Computed values

interstitial C at the coincidence interface of B20 CoSi(001) with Ti-terminated TiN(111), area per solute 1.15 nm², supercell with 6:15 surface cells, rotation angle 0°, in-plane strains in TiN of 1.5% and -2.4% by RPBE (remark: the same calculation in r2SCAN missed its lab check; an idealized interface, with no sites tried inside the TiN; the interface was relaxed in a higher electronic state; the conductor would break within itself first) => Rice-Wang ΔW_sep per solute, solute retained on the cleaved TiN surface (< 0 embrittling) -0.43 eV
the aqueous reaction H2O2 + Si(GeH3)3(SiH2OH) → H2O + Si(GeH3)3(OSiH2OH), undissociated molecules at 1 mol/L in pure water, no explicit solvent by LC-ωPBE-D3(BJ)/SMD//B3LYP-D4 (remark: checked against only a few measurements) => Gibbs free energy change for the reaction at 25 °C -491.6 kJ mol⁻¹
AP-stacked bilayer SnSe2 along the sliding path from AbC AcB to AbC BaC, biaxial strain of -4%, stacking sequence read from the bottom up, capital letters denote anions by DFT (LDA) (remark: not checked against measurements) => EDW (shear wall, FK model) 0.850 eV/nm, EDW (tensile wall, FK model) 1.457 eV/nm, tensile domain wall width (Frenkel-Kontorova model) 5.72 nm
aqueous [VF5(OH)]⁻, octahedral, singlet by ωB97M-V/SMD//B3LYP-D4 with no outer waters => energy of the highest occupied molecular orbital -12.026 eV, ε_LUMO (orbital may be diffuse) -2.066 eV, Gibbs energy of solvation in a continuum solvent -232.9 kJ mol⁻¹, electric dipole moment μ (centre-of-mass origin) 4.36 D
isolated Mn atom on substrate-free 1T-HfS2 single layer with a cross-layer S vacancy pair on nearest-neighbour top and bottom sites, adsorbed state, 46-atom supercell of the sheet by HSE06+rVV10 on r²SCAN+rVV10 geometries => E_HOMO vs. vacuum level on the side with the atom -4.87 eV, energy of the lowest unoccupied state referenced to the atom-side vacuum level -4.59 eV
the gas-phase dissociative electron attachment e⁻ + BMe2(NHtBu) → BMe(NHtBu) + CH3⁻ by B2GP-PLYP-D3(BJ)//ωB97X-D3(BJ) (remark: not checked against measurements) => thermochemical reaction threshold ΔE(0 K) 4.25 eV
CH2CHCH2 adsorbed on Co(0001) by rev-vdW-DF2 (remark: this method missed its lab check) => formation energy (reference species: CH4(g), H2(g)) 1.89 eV
gas-phase silylation reaction InCl3 + SiHCl3 → In(SiCl3)Cl2 + HCl by PBE0-D3(BJ)//ωB97X-D3(BJ) (remark: not checked against measurements) => reaction enthalpy ΔHr (298 K) 59.3 kJ mol⁻¹
gas-phase reaction SiMe3(OiPr) → SiMe3(OH) + propene by transition-state theory on r²SCAN-D4//PBE0-D3(BJ) (remark: not checked against measurements) => log10 of the high-pressure-limit rate constant in s⁻¹ at 200 °C -12.5, log10 of the high-pressure-limit rate constant in s⁻¹ at 300 °C -7.9, log10 of the high-pressure-limit rate constant in s⁻¹ at 400 °C -4.6
clean platinum (111) surface, bis(dimethylamino)dimethylsilane adsorbed, supercell area of 1.07 nm² by transition-state theory on r²SCAN+rVV10 (remark: its electronic state is in doubt) => activation energy of non-dissociative desorption at 250 °C (Arrhenius) 1.99 eV, base-10 logarithm of the Arrhenius A factor for non-dissociative desorption in s⁻¹ at 250 °C 20.8, log10 of the molecular desorption rate constant in s⁻¹ at 150 °C -2.9, log10 of the molecular desorption rate constant in s⁻¹ at 250 °C 1.6, log10 of the molecular desorption rate constant in s⁻¹ at 350 °C 4.7, log10 of the molecular desorption rate constant in s⁻¹ at 450 °C 6.9
interstitially incorporated O2 molecule in amorphous indium-zinc oxide (In:Zn molar ratio of 5:1), at the edge of a void, where it stays an S = 1 O2 molecule at net charge 0, neither O attached to a metal atom by HSE06 (relaxed in HSE06) (remark: a learned potential made the glass; not checked against measurements, and a related check on crystals missed; one site in one model) => charge-state transition level (2-/0) under the CBM 0.09 eV, charge-state transition level (-/0) under the CBM 0.16 eV, charge-state transition level (2-/-) under the CBM 0.02 eV
the reaction Ti(CH3)(NH3)Cl3* → Ti(CH3)Cl3* + NH3* on N/Ti-terminated TiN(100) by r²SCAN+rVV10//rev-vdW-DF2 (remark: this method puts whole depositions too far uphill) => ΔE of reaction with adsorbates at infinite separation 0.03 eV
TiCuGe (Pnma), r2SCAN structure, axes b < a < c by DFT-HSE06 => a-axis ρ₀λ figure of merit in the constant-mean-free-path approximation 15.0 ×10⁻¹⁶ Ω m², product of bulk resistivity and electron mean free path for current along b, with constant mean free path 23.3 ×10⁻¹⁶ Ω m², ρλ along the c axis at constant λ 25.3 ×10⁻¹⁶ Ω m², resistivity times electron mean free path (same λ for all states, from the directional mean of the conductivity) 20.1 ×10⁻¹⁶ Ω m²
amorphous HfO2 with 6.7 OH/nm², reaction [C6H5S]* + Hf(NMe2)4 → NMe2* + [C6H5S]Hf(NMe2)3 (Hf(NMe2)4 = tetrakis(dimethylamido)hafnium) at a full inhibitor layer of benzenethiol (bound by PhSH + OH* → C6H5S* + H2O; 4.2 per nm²), less one molecule per cell,, 10 Pa gas pressure, 1.19 nm² cell by transition-state theory on r²SCAN+rVV10 (remark: not checked against measurements; from a constrained structure, not a true saddle; one patch of a glass that a learned potential made; the true top may be higher; with estimated vibrations) => Ea(from adsorbed state, 250 °C) in the Arrhenius rate law 0.16 eV, log10(ν / s⁻¹) of the reaction out of the adsorbed state at 250 °C 9.2, log10 of the rate constant from the adsorbed state in s⁻¹ at 250 °C 7.6, log10 of the backward rate constant (s⁻¹) at 250 °C 12.2, log10 of the reaction probability at 250 °C -4.0
free-standing α-PbO2-type (Pbcn) TiO2(110) slab with 2 cation layers, indexed with a = 4.5 Å, b = 5.5 Å, c = 4.9 Å, no adsorbates by HSE06 on r²SCAN+rVV10 geometries (remark: not checked against measurements; the k-mesh can miss a band edge) => χ (bulk CBM, two-surface average) 3.73 eV
rutile tin dioxide, substitutional Si on the Sn site, charge +1, spin 1/2, about C2v symmetry, nucleus: Sn with 6 O at 2.03 to 2.24 Å, 2.24 Å from the atom with the most spin, mean of 2 alike by r²SCAN on HSE06 geometries => Voronoi atomic spin population ρ -0.007 electrons
oxidative addition reaction [Ir(acac)] + NH3 → [IrH(acac)(NH2)] in the gas phase, acac: acetylacetonate by ωB97M-V//ωB97X-D3(BJ) (remark: this method missed its lab check on transition metals' reaction enthalpies) => reaction enthalpy ΔHr (298 K) -204.9 kJ mol⁻¹, molar Gibbs energy change on reaction at 100 °C and a pressure of 1 bar -149.5 kJ mol⁻¹, molar Gibbs energy change on reaction at 200 °C and a pressure of 1 bar -134.9 kJ mol⁻¹, molar Gibbs energy change on reaction at 300 °C and a pressure of 1 bar -120.5 kJ mol⁻¹, molar Gibbs energy change on reaction at 400 °C and a pressure of 1 bar -106.5 kJ mol⁻¹
amorphous In-Ga-Zn oxide (In:Ga:Zn = 2:1:1), Zn atom (bonded to 4 O; 3.66 Å from the defect) at an O vacancy holding one H (charge -1; as H on metal; the missing O was bonded to 1 In and 2 Ga; nearest metals Ga at 1.9 Å, In at 2.0 Å, Ga at 2.7 Å, Zn at 3.1 Å and Zn at 3.3 Å) by DFT-r2SCAN (remark: not checked against measurements; a learned potential made the glass; it may ionize in a larger cell; metals trap two of the electrons, and in HSE06 such forms are almost never as stable as charge +1; without the cell's charged background, about 0.2 eV higher per unit of positive charge; with the core hole its sign may differ) => initial-state Zn 1s core-level binding energy shift relative to the Zn average in the defect-free film 0.14 eV, initial-state contribution to the Zn 1s binding energy shift, referenced to the same atom with no defect present 0.14 eV
C-type yttrium oxide, substitutional F on the O site, charge +1, atom: Y with 5 O at 2.19 to 2.31 Å and 1 F at 2.39 Å, 2.4 Å from the defect by DFT-r2SCAN => ground-state partial charge on yttrium from Bader analysis 2.21 e, change in Y Bader charge relative to the perfect crystal 0.01 e
adsorbate-free Cu(111), N atom (in C2H6N; bonded to 2 C, and to 2 Cu of the surface) of the adsorbed product of the step SiMe3* → SiMe2* + Me* (earlier: SiMe3(NMe2) dissociates at its bond to NMe2), coverage = 1.14/nm2 by RPBE ΔSCF on r²SCAN+rVV10 geometries (remark: not checked against measurements; the product may have lower forms) => N 1s core-level shift vs. N bound to 2 C and Si in gas-phase DMATMS after adding the work function of the adsorbate-free surface -1.33 eV
amorphous InGaZnO4, Zn atom (neighbours O at 1.96, 2.01, 2.04 and 2.21 Å; H at 1.66 Å; nearest metal Ga at 2.91 Å; 1.66 Å from the defect) at interstitial H (charge 0; as H on metal; nearest metals Zn at 1.7 Å, Ga at 2.4 Å, In at 2.7 Å, Zn at 2.8 Å and Ga at 2.9 Å) by HSE06 on r²SCAN geometries (remark: a learned potential made the glass; the structure isn't a minimum in HSE06; the isotropic part lacks core polarization; this form is never the stable one in HSE06) => zinc-67 isotropic hyperfine constant 12.8 MHz, smallest-magnitude principal value of the ⁶⁷Zn hyperfine tensor -7.4 MHz, principal ⁶⁷Zn HFCC (middle in magnitude) 12.8 MHz, largest-magnitude principal component of the zinc-67 hyperfine interaction 32.9 MHz
CH3CCHC* dissociation to CH2CCHC* + H* at the (111) surface of nickel by optB88-vdW//rev-vdW-DF2 (remark: the same calculation in rev-vdW-DF2 missed its lab check) => activation energy from the adsorbed reactant 0.53 eV
SiH3SiH2SiH2(ads) on IrSi(011) (b < a < c setting) with outermost Si layer by rev-vdW-DF2 (remark: an adsorbate has partly split; some starts fell apart, so it may be short-lived) => shortest Si–Ir bond length between adsorbate and surface 2.33 Å, shortest bond from adsorbate Si to surface Si 2.50 Å, shortest H–Si bond length between adsorbate and surface 1.69 Å, longest Si–H bond in the adsorbed species 1.68 Å, longest silicon-silicon bond length in the adsorbate 2.73 Å
a-ZrO2, reaction Zr-O + H2 → Zr-H + H-O of one molecule with one Zr-O bond, at one 2.16 Å bond selected for low product energy, attacked Zr coordinated by 6 O, leaving O by 3 Zr, Zr–O–Zr angles of 101° and 102° to the breaking bond by PBE0-D3(BJ) on r²SCAN+rVV10 geometries (remark: barely checked against measurements; a learned potential made the glass; other bonds change too; probably about 0.2 eV too low, to judge by coupled cluster on molecules; the search is unsure in glasses with a metal; the attacked bond doesn't fully break; includes a lasting rearrangement of the glass) => ETS (vs. free gas + empty glass) 0.96 eV
Lu-doped polar orthorhombic HfO2 (Pca2₁) with Lu on 6.25% of cation sites and charge-compensating vacancies on 1.56% of O sites, fully relaxed, one Hf30Lu2O63 SQS, uniform switching through the tetragonal P4_2/nmc structure by HSE06 on r²SCAN+rVV10 geometries (remark: the tetragonal structure is distorted) => calculated band gap (at the transition state) 5.60 eV
gaseous trimethoxy(methyl)silane (SiMe(OMe)3), C atom (bonded to 3 H and O; one of 3 alike), isolated gas-phase molecule by r²SCAN ΔSCF on r²SCAN+rVV10 geometries => C 1s CEBE (vs. vacuum, calibrated to one measured line) 292.20 eV, C 1s core-level shift with respect to C bound to 4 H atoms in gaseous CH4 1.36 eV, initial-state contribution to the C 1s core-level shift relative to C bonded to 4 H in gas-phase CH4 1.75 eV, final-state term of ΔBE(C 1s) vs. gas-phase CH4 (reference C bonded to 4 H) -0.39 eV
the reaction SiH2* → SiH* + H* on Si-terminated C54-TiSi2(111) by harmonic transition-state theory on rev-vdW-DF2 (remark: this method missed its lab check on barriers; the surface itself rearranges) => log10 of the rate constant of the forward reaction in s⁻¹ at 200 °C 9.2, log10 of the rate constant of the forward reaction in s⁻¹ at 300 °C 9.7, log10 of the rate constant of the forward reaction in s⁻¹ at 400 °C 10.2, 300 °C reverse rate constant per site at unit coverages, log10(k/s⁻¹) 9.2
adsorbed S on the H-saturated Si(111) surface, one H per surface Si atom, coverage 0.87 per nm², reacted: SH (with H from the surface, on Si) by HSE06-D3//r²SCAN+rVV10 (remark: not checked against measurements; other products may be lower) => ΔE_ads, reactive, from the gas phase (exothermic < 0) -3.89 eV
clean ruthenium (0001) surface, reaction Hf(NMe2)4 → C8H23HfN4* + H* (by C-H scission; Hf(NMe2)4 = tetrakis(dimethylamido)hafnium) at a full inhibitor layer of methanethiol (bound by MeSH → CH3S* + ½ H2; 6.3 per nm²), less one molecule per cell,, supercell area of 1.57 nm² by rev-vdW-DF2//r²SCAN+rVV10 (remark: not checked against measurements; the inhibitors move aside, over an unknown barrier) => saddle-point energy relative to the isolated reactants 0.31 eV, barrier height measured from the adsorbed state 0.57 eV, ETS(inhibited) − ETS(uninhibited), each at its best site 3.14 eV, ΔE, separated reactants → adsorbed products -0.06 eV
clean (110) surface of molybdenum, one impact of a neutral 5 eV H atom, normal impact on a slab at 0 K, aimed 0.1 Å away from the topmost Mo, with a top Mo atom 0.10 Å off the incident axis and another Mo, 2.1 Å deep, 1.47 Å off it, signed depth from the topmost host atom, negative outward by r²SCAN molecular dynamics (remark: one trajectory, not a mean; leaves out the loss to the electrons, which may be larger) => distance from the projectile to the nearest atom at 10.5 fs 2.53 Å
protonolysis reaction MoCl4 + HN(CH3)2 → Mo(N(CH3)2)Cl3 + HCl in the gas phase by r²SCAN-D4//ωB97X-D3(BJ) (remark: the same calculation in ωB97M-V missed its lab check on transition metals' reaction enthalpies) => reaction enthalpy ΔHr (298 K) 13.2 kJ mol⁻¹
amorphous In-Ga-Zn oxide (In:Ga:Zn = 3:1:2), In atom (neighbours O at 2.09, 2.12, 2.19, 2.19, 2.25 and 2.29 Å; nearest metal Ga at 2.77 Å; 2.64 Å from the defect) at interstitial H (charge 0; as H on metal; nearest metals Zn at 1.7 Å, In at 2.6 Å, In at 2.7 Å, Zn at 3.0 Å and Ga at 3.0 Å) by HSE06 on r²SCAN geometries (remark: a learned potential made the glass; the structure isn't a minimum in HSE06; this form is never the stable one in HSE06) => s-channel spin population in the atom's projector augmented-wave sphere -0.003 electrons, p spin population ρp inside the atom's PAW sphere -0.003 electrons, d-orbital spin population in the atom's PAW sphere 0.000 electrons